compound & symmetry & method & remark & result \\
\hline
tetragonal Hf2Mn2Ga & #127 & r2SCAN & - & net moment 1.0 μB/atom \\
spinel Yb2MgSe4 & - & r2SCAN+rVV10 & - & states at Fermi level with spin-orbit coupling 0.51 per eV per atom \\
orthorhombic C6H3OP & #62 & r2SCAN+rVV10 & - & nearest neighbours (C–H) 1.08 Å; nearest neighbours (C–C) 1.21 Å; nearest neighbours (P–O) 1.49 Å \\
orthorhombic LaY8 & #42 & r2SCAN & - & field gradient Vzz (La) 2.34 ×10²¹ V/m²; field gradient's asymmetry (La) 0.43; quadrupole coupling size (La) 11.6 MHz; highest NQR line (La) 2.45 MHz \\
Rb3WI2F6 & C2/m & r2SCAN+U & - & energy above hull 76 meV/atom; density 3.42 g/cm³ \\
Mg4AuGa3 & P4/mmm & r2SCAN & - & field gradient Vzz (Mg) -0.39 ×10²¹ V/m²; field gradient's asymmetry (Mg) 0.09; quadrupole coupling size (Mg) 1.89 MHz; highest NQR line (Mg) 0.565 MHz \\
monoclinic Y6As2TeS3 & #12 & r2SCAN & - & shear modulus 52.8 GPa; Young's modulus 131 GPa; Poisson ratio 0.24; density 5.31 g/cm³; hydrostatic bulk modulus 84.4 GPa; universal anisotropy index 0.92 \\
monoclinic CrRuRh4 & #12 & r2SCAN & - & states at the Fermi level per eV per atom of its element (Cr 3d) 0.78; states at the Fermi level per eV per atom of its element (Ru 4d) 0.93; states at the Fermi level per eV per atom of its element (Rh 4d) 0.82 \\
monoclinic ZnSn2As3 & #9 & r2SCAN+rVV10 & elastically unstable & density 5.44 g/cm³ \\
Sr2Au4ZnGa3 & P-4m2 & r2SCAN & - & electrons per atom (filled shells, Au 5d) 9.6; band centre from the Fermi level (filled shells, Au 5d) -5.03 eV; electrons per atom (filled shells, Zn 3d) 10; band centre from the Fermi level (filled shells, Zn 3d) -7.57 eV; electrons per atom (filled shells, Ga 4s) 1.5; band centre from the Fermi level (filled shells, Ga 4s) -6.37 eV \\
orthorhombic YPdPtAg & #47 & r2SCAN & - & elastic constant (C11) 200 GPa; elastic constant (C12) 129 GPa; elastic constant (C13) 96.9 GPa; elastic constant (C22) 190 GPa; elastic constant (C23) 90.8 GPa; elastic constant (C33) 179 GPa \\
trigonal K2RhN2 & #164 & r2SCAN & - & unscreened plasma energy of free electrons 4.61 eV; least unscreened plasma energy over polarisations 0.61 eV; lowest plasmon 3.83 eV; interband onset 1.99 eV; width of clear window above plasmon 0.06 eV; sunlight absorbed by an opaque piece 56 % \\
hexagonal Li3Nb7O19 & #176 & r2SCAN & - & energy above hull 85 meV/atom; cohesive energy 6.34 eV/atom; density 4.81 g/cm³ \\
rhombohedral Sc4PtCu3 & #166 & r2SCAN & - & states at the Fermi level 0.62 per eV per atom \\
tetragonal LaCuAsO & #129 & r2SCAN & - & bulk modulus 84 GPa \\
monoclinic MnTi2S6 & #12 & r2SCAN+rVV10 shifted to the HSE06 gap & - & refractive index at long wavelengths 3.77; electronic permittivity 14.2; refractive index at 589 nm 3.93; birefringence at long wavelengths 1.213; birefringence at 589 nm 0.688; onset of direct absorption at 1 per μm 0.96 eV \\